| crystal | symmetry | system | functional | density of states within about 0.2 eV of the Fermi level [states/eV per atom] |
|---|---|---|---|---|
| Nb-W-Mo compound NbW$_{2}$Mo$_{2}$ | Fmm2, orthorhombic | biaxial ε$_{∥}$ = -0.75%, (001) plane | rSCAN | 0.444 |
| Li2F | P-3m1 | - | r2SCAN | 0.122 |